DFT results

TiW3Re2 (space group P-3m1) was studied in r2SCAN, where its ratio of the second-greatest to the greatest of the three principal plasma energies equals 0.95, its share of sunlight that a flat surface absorbs equals 38 %, its transmittance of daylight through a film 10 nm thick equals 18 %, its plasmonic quality −ε1/ε2 at 633 nm equals 0.00, its reflectance at 633 nm equals 54 % and its contrast of the reflectance between polarisations at 633 nm equals 3 points.
Within r2SCAN, In₂Hg₃ (space group I4̄3d, #220) is found to have a ratio of the second-greatest to the greatest of the three principal plasma energies of 1, a share of sunlight that a flat surface absorbs of 21 %, a transmittance of daylight through a film 10 nm thick of 20 %, a plasmonic quality −ε1/ε2 at 633 nm of 1.09, a reflectance at 633 nm of 77 % and a contrast of the reflectance between polarisations at 633 nm of 0 points.
Within r2SCAN, Ta₄SrO₈ (space group R3m, #160) (remark: only rough, in a semimetal) is found to have a ratio of the second-greatest to the greatest of the three principal plasma energies of 1.
LiGe₃As₃ (space group R3m, #160) was studied in r2SCAN+rVV10, where its ratio of the second-greatest to the greatest of the three principal plasma energies equals 1, its share of sunlight that a flat surface absorbs equals 52 %, its transmittance of daylight through a film 10 nm thick equals 23 %, its plasmonic quality −ε1/ε2 at 1064 nm equals 0.25, its reflectance at 1064 nm equals 59 % and its contrast of the reflectance between polarisations at 1064 nm equals 16 points.
Within r2SCAN, Zr₇Al₂MgN₁₁ (space group Cm, #8) is found to have a ratio of the second-greatest to the greatest of the three principal plasma energies of 0.95, a share of sunlight that a flat surface absorbs of 60 %, a transmittance of daylight through a film 200 nm thick of 10 %, a plasmonic quality −ε1/ε2 at 555 nm of 0.00, a reflectance at 555 nm of 11 % and a contrast of the reflectance between polarisations at 555 nm of 3 points.
Within r2SCAN, Nb₂TiS₉ (space group P2₁/m, #11) is found to have a ratio of the second-greatest to the greatest of the three principal plasma energies of 0.38, a share of sunlight that a flat surface absorbs of 58 %, a transmittance of daylight through a film 10 nm thick of 57 %, a plasmonic quality −ε1/ε2 at 633 nm of 0.00, a reflectance at 633 nm of 38 % and a contrast of the reflectance between polarisations at 633 nm of 24 points.
Within r2SCAN, pyrochlore NiF₃ (remark: only rough, in a semimetal) is found to have a ratio of the second-greatest to the greatest of the three principal plasma energies of 1.
WAl₂N₃ (space group I4/mmm, #139) was studied in r2SCAN, where its ratio of the second-greatest to the greatest of the three principal plasma energies equals 0.90, its share of sunlight that a flat surface absorbs equals 43 %, its transmittance of daylight through a film 200 nm thick equals 0.00 %, its plasmonic quality −ε1/ε2 at 555 nm equals 1.33 and its reflectance at 555 nm equals 62 %.
Hf₄Sc₁₂N₁₅ (space group Im3̄m, #229) was studied in r2SCAN, where its ratio of the second-greatest to the greatest of the three principal plasma energies equals 1, its share of sunlight that a flat surface absorbs equals 49 %, its transmittance of daylight through a film 200 nm thick equals 2 %, its plasmonic quality −ε1/ε2 at 555 nm equals 0.00, its reflectance at 555 nm equals 14 % and its contrast of the reflectance between polarisations at 555 nm equals 0 points.
NbSe5 (space group Cmcm) was studied in r2SCAN, where its ratio of the second-greatest to the greatest of the three principal plasma energies equals 0.86, its share of sunlight that a flat surface absorbs equals 56 %, its transmittance of daylight through a film 10 nm thick equals 53 %, its plasmonic quality −ε1/ε2 at 633 nm equals 0.00, its reflectance at 633 nm equals 41 % and its contrast of the reflectance between polarisations at 633 nm equals 23 points.
ordered In₀.₇₅Ga₀.₂₅Bi (space group P4̄3m, #215) was studied in r2SCAN, where its ratio of the second-greatest to the greatest of the three principal plasma energies equals 1, its share of sunlight that a flat surface absorbs equals 46 %, its transmittance of daylight through a film 200 nm thick equals 0.00 %, its plasmonic quality −ε1/ε2 at 555 nm equals 0.00, its reflectance at 555 nm equals 54 % and its contrast of the reflectance between polarisations at 555 nm equals 0 points.
LiMgGa (space group Pnma) was studied in r2SCAN, where its ratio of the second-greatest to the greatest of the three principal plasma energies equals 0.87, its share of sunlight that a flat surface absorbs equals 29 %, its transmittance of daylight through a film 10 nm thick equals 13 %, its plasmonic quality −ε1/ε2 at 300 nm equals 1.65, its reflectance at 300 nm equals 73 % and its contrast of the reflectance between polarisations at 300 nm equals 7 points.
Within r2SCAN, Sc₅Si₃N (space group P6₃/mcm, #193) (remark: only rough, in a semimetal) is found to have a ratio of the second-greatest to the greatest of the three principal plasma energies of 1.
Lu6SeS4 (space group C2/m) was studied in r2SCAN, where its ratio of the second-greatest to the greatest of the three principal plasma energies equals 0.92, its share of sunlight that a flat surface absorbs equals 41 %, its transmittance of daylight through a film 10 nm thick equals 41 %, its plasmonic quality −ε1/ε2 at 633 nm equals 0.57, its reflectance at 633 nm equals 61 % and its contrast of the reflectance between polarisations at 633 nm equals 12 points.
Within r2SCAN+rVV10, BiSb₂Te₃ (space group P3̄m1, #164) (remark: only rough, in a semimetal) is found to have a ratio of the second-greatest to the greatest of the three principal plasma energies of 1.
Within r2SCAN, Cd₃Mg₂Sr (space group P6/mmm, #191) is found to have a ratio of the second-greatest to the greatest of the three principal plasma energies of 0.91, a share of sunlight that a flat surface absorbs of 30 %, a transmittance of daylight through a film 10 nm thick of 25 %, a plasmonic quality −ε1/ε2 at 350 nm of 1.00, a reflectance at 350 nm of 64 % and a contrast of the reflectance between polarisations at 350 nm of 0 points.
Na4PtIn (space group P63/mmc) was studied in r2SCAN, where its ratio of the second-greatest to the greatest of the three principal plasma energies equals 1, its share of sunlight that a flat surface absorbs equals 26 %, its transmittance of daylight through a film 10 nm thick equals 63 %, its plasmonic quality −ε1/ε2 at 633 nm equals 2.16, its reflectance at 633 nm equals 77 % and its contrast of the reflectance between polarisations at 633 nm equals 13 points.
WC-type TaAs was studied in r2SCAN, where its ratio of the second-greatest to the greatest of the three principal plasma energies equals 0.72, its share of sunlight that a flat surface absorbs equals 51 %, its transmittance of daylight through a film 10 nm thick equals 21 %, its plasmonic quality −ε1/ε2 at 633 nm equals 0.00, its reflectance at 633 nm equals 51 % and its contrast of the reflectance between polarisations at 633 nm equals 5 points.
Pd6Te (space group R-3m) was studied in r2SCAN, where its ratio of the second-greatest to the greatest of the three principal plasma energies equals 1, its share of sunlight that a flat surface absorbs equals 35 %, its transmittance of daylight through a film 10 nm thick equals 27 %, its plasmonic quality −ε1/ε2 at 350 nm equals 0.23, its reflectance at 350 nm equals 48 % and its contrast of the reflectance between polarisations at 350 nm equals 3 points.
Within r2SCAN, Y₅Si₂Sb₂ (space group Cmce, #64) is found to have a ratio of the second-greatest to the greatest of the three principal plasma energies of 0.92, a share of sunlight that a flat surface absorbs of 57 %, a transmittance of daylight through a film 10 nm thick of 32 %, a plasmonic quality −ε1/ε2 at 532 nm of 0.00, a reflectance at 532 nm of 42 % and a contrast of the reflectance between polarisations at 532 nm of 5 points.
Within r2SCAN+rVV10, Ba2GeTe (space group Cmcm) is found to have a ratio of the second-greatest to the greatest of the three principal plasma energies of 0.72, a share of sunlight that a flat surface absorbs of 71 %, a transmittance of daylight through a film 200 nm thick of 1 %, a plasmonic quality −ε1/ε2 at 555 nm of 0.00, a reflectance at 555 nm of 30 % and a contrast of the reflectance between polarisations at 555 nm of 11 points.
RhOs₄NbSc₄ (space group P4/m, #83) was studied in r2SCAN, where its ratio of the second-greatest to the greatest of the three principal plasma energies equals 0.84, its share of sunlight that a flat surface absorbs equals 45 %, its transmittance of daylight through a film 10 nm thick equals 21 %, its plasmonic quality −ε1/ε2 at 633 nm equals 0.00, its reflectance at 633 nm equals 51 % and its contrast of the reflectance between polarisations at 633 nm equals 5 points.
Within r2SCAN, GaCaN (space group P4/nmm, #129) is found to have a ratio of the second-greatest to the greatest of the three principal plasma energies of 1, a share of sunlight that a flat surface absorbs of 53 %, a transmittance of daylight through a film 10 nm thick of 61 %, a plasmonic quality −ε1/ε2 at 633 nm of 0.00, a reflectance at 633 nm of 49 % and a contrast of the reflectance between polarisations at 633 nm of 23 points.
Al₁₄Zn₃Ta₂Ge (space group I4/mmm, #139) was studied in r2SCAN, where its ratio of the second-greatest to the greatest of the three principal plasma energies equals 1, its share of sunlight that a flat surface absorbs equals 22 %, its transmittance of daylight through a film 10 nm thick equals 13 %, its plasmonic quality −ε1/ε2 at 633 nm equals 0.68, its reflectance at 633 nm equals 73 % and its contrast of the reflectance between polarisations at 633 nm equals 9 points.
SnV6O12 (space group R-3) was studied in r2SCAN, where its ratio of the second-greatest to the greatest of the three principal plasma energies equals 1, its share of sunlight that a flat surface absorbs equals 81 %, its transmittance of daylight through a film 10 nm thick equals 83 %, its plasmonic quality −ε1/ε2 at 633 nm equals 0.00, its reflectance at 633 nm equals 15 % and its contrast of the reflectance between polarisations at 633 nm equals 2 points.
Within r2SCAN+rVV10, Sc₃AsSeS (space group P3m1, #156) is found to have a ratio of the second-greatest to the greatest of the three principal plasma energies of 1, a share of sunlight that a flat surface absorbs of 51 %, a transmittance of daylight through a film 10 nm thick of 62 %, a plasmonic quality −ε1/ε2 at 633 nm of 0.00, a reflectance at 633 nm of 18 % and a contrast of the reflectance between polarisations at 633 nm of 3 points.
Al₂WC₂O (space group R3m, #160) was studied in r2SCAN, where its ratio of the second-greatest to the greatest of the three principal plasma energies equals 1, its share of sunlight that a flat surface absorbs equals 53 %, its transmittance of daylight through a film 200 nm thick equals 0.00 %, its plasmonic quality −ε1/ε2 at 555 nm equals 0.00, its reflectance at 555 nm equals 34 % and its contrast of the reflectance between polarisations at 555 nm equals 7 points.
Within r2SCAN, Ba10Ge7O3 (space group P-6m2) is found to have a ratio of the second-greatest to the greatest of the three principal plasma energies of 0.28, a share of sunlight that a flat surface absorbs of 66 %, a transmittance of daylight through a film 10 nm thick of 46 %, a plasmonic quality −ε1/ε2 at 633 nm of 0.00, a reflectance at 633 nm of 29 % and a contrast of the reflectance between polarisations at 633 nm of 10 points.
Within r2SCAN, Nb₄TaScS₁₈ (space group Pm, #6) is found to have a ratio of the second-greatest to the greatest of the three principal plasma energies of 0.17, a share of sunlight that a flat surface absorbs of 65 %, a transmittance of daylight through a film 10 nm thick of 56 %, a plasmonic quality −ε1/ε2 at 633 nm of 0.00, a reflectance at 633 nm of 33 % and a contrast of the reflectance between polarisations at 633 nm of 19 points.
TaTi₄N₄ (space group I4/m, #87) was studied in r2SCAN, where its ratio of the second-greatest to the greatest of the three principal plasma energies equals 1, its share of sunlight that a flat surface absorbs equals 37 %, its transmittance of daylight through a film 200 nm thick equals 0.00 %, its plasmonic quality −ε1/ε2 at 555 nm equals 0.52, its reflectance at 555 nm equals 66 % and its contrast of the reflectance between polarisations at 555 nm equals 0 points.
Within r2SCAN, Ca3Al4 (space group Immm) is found to have a ratio of the second-greatest to the greatest of the three principal plasma energies of 0.59, a share of sunlight that a flat surface absorbs of 38 %, a plasmonic quality −ε1/ε2 at 1064 nm of 0.00, a reflectance at 1064 nm of 61 % and a contrast of the reflectance between polarisations at 1064 nm of 37 points.
Te₂Se (space group C2/m, #12) was studied in r2SCAN+rVV10, where its ratio of the second-greatest to the greatest of the three principal plasma energies equals 0.92, its share of sunlight that a flat surface absorbs equals 14 %, its transmittance of daylight through a film 10 nm thick equals 14 %, its plasmonic quality −ε1/ε2 at 633 nm equals 1.22, its reflectance at 633 nm equals 89 % and its contrast of the reflectance between polarisations at 633 nm equals 15 points.